Ge-substituted InAlP₂ (P-4m2, 6.25% of Al atoms replaced, dopant density 6.8×10²⁰ cm⁻³), periodically doped ordered alloy, neutral impurities, r2SCAN cell parameters from before doping, excluding SOC
functional: DFT-r2SCAN
remark: not checked against measurements
band velocity relative to the undoped band's (corrected for the array's band folding, conduction band, at the level that one electron per dopant would reach): 1
spectral weight kept by the unfolded band (conduction band, at the level that one electron per dopant would reach): 95 %
share of the band on Ge (conduction band, at the level that one electron per dopant would reach): 5.1 %
share of the band on the replaced atom before doping (conduction band, at the level that one electron per dopant would reach): 1.2 %

CoSi₂ (cobalt disilicide), (597) face, fluorite-type, no reconstruction, stoichiometric stepped surface with (111) terraces ending in a full Si-Co-Si layer, edge termination ranked second in stability by PBEsol at the midpoint of the chemical potential range, minimum coordination number 5 (on Si)
functional: LDA on rescaled PBEsol geometries
remark: not checked against measurements
work function: 5.11 eV

reaction MoCp(CO)2(NO)* + O* → MoCp(CO)(NO)* + CO2* on Mo(110) precovered with 4.6 O per nm², surface cell area 1.75 nm²
functional: harmonic transition-state theory on r2SCAN+rVV10//rev-vdW-DF2
remark: the same calculation in rev-vdW-DF2 missed its lab check on clean surfaces' barriers; the barrier may be too high, as the path starts above the reactants' lowest state; may be too fast, as any rise to the separated fragments isn't counted
log10 of the forward rate constant in s⁻¹ (200 °C, per site at unit coverages): -21.5
log10 of the forward rate constant in s⁻¹ (300 °C, per site at unit coverages): -15.4
log10 of the forward rate constant in s⁻¹ (400 °C, per site at unit coverages): -11.2

α-quartz SiO2(10-10) with 7.6 vicinal silanols per nm², etch step (*O)2Si(OH)2 + H2O(g) → (*O)Si(OH)3 + *OH (H2O breaking the Si-O back bond; once the site has reacted with 1 H2O), 1.31 nm² cell
functional: transition-state theory on HSE06-D3(BJ)//r2SCAN+rVV10 with a CCSD(T) cluster correction
remark: r2SCAN+rVV10 missed its lab check on barriers; a higher saddle may lie on the way
log10 of the rate of crossing the barrier in s⁻¹ (from the gas at 1 Torr, per free site, 25 °C): -20.8
log10 of the rate of crossing the barrier in s⁻¹ (from the gas at 1 Torr, per free site, 250 °C): -11.2
log10 of the rate of crossing the barrier in s⁻¹ (from the gas at 1 Torr, per free site, 600 °C): -6.0
log10 of the rate constant of crossing the barrier in s⁻¹ (from the adsorbed state, 25 °C): -19.4
log10 of the rate constant of crossing the barrier in s⁻¹ (from the adsorbed state, 250 °C): -5.9
log10 of the rate constant of crossing the barrier in s⁻¹ (from the adsorbed state, 600 °C): 1.3

glassy InGaZnO₄, O atom (bonded to 2 Ga and 1 Zn; 3.03 Å from the defect) at an O vacancy with one H 2.2 Å away (charge -1; as H on metal; the missing O was bonded to 1 In, 1 Ga and 1 Zn; the metals nearest to the vacant site are In at 1.6 Å, Ga at 1.7 Å, Zn at 2.5 Å, Zn at 2.7 Å and Ga at 3.7 Å)
functional: LAK on r2SCAN geometries
remark: such values missed their lab check; a learned potential made the glass; metals trap two of the electrons, and in HSE06 such forms are almost never as stable as charge +1
quadrupole coupling C_Q of ¹⁷O: 4.37 MHz

OsAl (Pm-3m, No. 221), Hf diffusion by exchange with a vacancy, occupying the Al lattice site, associated with a missing Al atom
functional: DFT-r2SCAN
remark: not checked against measurements; in the lowest pair an atom of Os has filled the Al vacancy and left its own site empty
solute-vacancy binding energy (positive if they attract): 0.15 eV

initially unpassivated cobalt (0001) surface with chlorine adsorbed to an areal density of 4.8 atoms/nm², removal of one surface atom as CoCl3(g), 0.63 nm² surface cell
functional: r2SCAN+rVV10
remark: not checked against measurements; an upper bound
removal energy (at the easiest site found, with any ligands taken from the surface): 6.99 eV

NiSi₂ (nickel disilicide) (Fm-3m, No. 225), N interstitial, N incorporated from NH₃ with loss of H₂, at its preferred site coordinated to 2 Si and 1 Ni
functional: RPBE on rescaled r2SCAN geometries
remark: not checked against measurements
solution energy (without zero-point energy): 2.63 eV
solution energy (with zero-point energy from r2SCAN): 2.24 eV

Bi diffusion along the Σ5 (210)[001] symmetric tilt grain boundary in fcc Ir
functional: DFT-r2SCAN
remark: this method missed its lab check
activation energy including any defect formation (along [001]): 3.09 eV
activation energy including any defect formation (along [1-20]): 3.48 eV
activation energy in the easiest direction minus the bulk's: -0.40 eV
activation energy in the easiest direction minus the bulk's, plus the segregation energy: -2.80 eV

hydroxylated m-ZrO₂(001) (7.5 μ-OH per nm²), band of the bend of OH bonded to two Zr (the 2nd highest in wavenumber of 4 such; 4 modes per cell), cell area 1.1 nm²
functional: DFT-PBEsol
remark: not checked against measurements
infrared intensity (per cell, field normal to the surface): 130 km/mol

amorphous HfO₂ with 6.7 OH groups/nm², C atom (in C6H18HfN3; bonded to 3 H and N; one of 6 alike) of the adsorbed product of the step O-H* + Hf(NMe2)4 → O-Hf(NMe2)3* + HNMe2, surface coverage 0.84 nm⁻²
functional: r2SCAN ΔSCF on r2SCAN+rVV10 geometries
remark: not checked against measurements; one small patch, and a learned potential made the glass; the product may have lower forms
core-level C 1s binding-energy shift (relative to C bonded to 3 H and N in gaseous Hf(NMe2)4, a mean over 8 such atoms): -0.72 eV
initial-state part of the C 1s shift (relative to C bonded to 3 H and N in gaseous Hf(NMe2)4, a mean over 8 such atoms): -0.01 eV
final-state (screening) part of the C 1s shift (relative to C bonded to 3 H and N in gaseous Hf(NMe2)4, a mean over 8 such atoms): -0.71 eV

Ti2N (P42/mnm), S trapped at a vacancy of N, S next to 6 Ti, including the vacancy's formation, S taken from S2 gas, removed N referred to the pure element
functional: RPBE on rescaled r2SCAN geometries
remark: not checked against measurements
solution energy (without zero-point energy): 1.57 eV
solution energy (with zero-point energy from r2SCAN): 1.63 eV